DFT results

Calculations on KNaPdSe2 (space group Cmc21) with HSE yield a calculated widest gap near the Fermi level of 1.835 eV and a calculated gap between filled and empty levels of 1.835 eV.
Calculations on NiCoFe2Sn4Zr4 (space group P4) with PET-OMat-S (machine-learned potential) yield a volume of 18.1 Å³ per atom.
Calculations on Cu substituting for Ti in TiPd2 (space group I4/mmm) (1 in 9) with GGA-PBEsol yield a substitution energy of 1.67 eV.
With r²SCAN, we obtain for Pb substituting for Ti (next to 10 Pd and 4 Ti) in Ti3Pd5 (space group P4/mmm) (1 in 12) a lattice constant a of 3.295 Å, a lattice constant c of 11.48 Å, a mean distance from the doped site to its 14 nearest neighbours of 2.986 Å and a change in volume per atom of 1.565 %.
Calculations on a neutral Hf interstitial in Hf3Ge (space group P1) (32-atom cell, Ge-rich) with rev-vdW-DF2 (remark: doubtful: it includes the strain energy of another functional's geometry) yield a defect formation energy of 4.68 eV.
With r²SCAN, we obtain for AuLaGe(11-20) surface (space group P-6m2) (d_slab = 6.6 Å) a mean distance to the nearest neighbour of 2.758 Å, a distance between the film's outermost nuclei of 4.840 Å and a shortest distance between two atoms of 2.543 Å.
Calculations on AlMn (space group Pm-3m) with PBEsol+DMFT yield a largest lasting moment of a d shell in the paramagnet of 2.480 μB and a largest instantaneous moment of a d shell of 2.913 μB.
Calculations on PdCo3Fe4(100) surface (space group I4/mmm) (d_slab = 3.8 Å) with r²SCAN yield a surface energy of 2.19 J/m².
With r²SCAN, we obtain for Au5Ag6Sn (space group Immm) a lattice constant a of 4.063 Å, a lattice constant b of 8.487 Å and a lattice constant c of 12.41 Å.
With TASK, we obtain for CsCl-type BaTe a calculated widest gap near the Fermi level of 2.084 eV and a calculated gap between filled and empty levels of 2.084 eV.
With MS0, we obtain for Ni2Cu2Al3 (space group R3m) a calculated band gap of 0.00 eV.
With HSE, we obtain for Ta-site La in C40 TaSi2 (space group P6_422) (substituted fraction x = 1/18) (remark: doubtful: it includes the strain energy of another functional's geometry) a substitution energy of 4.05 eV.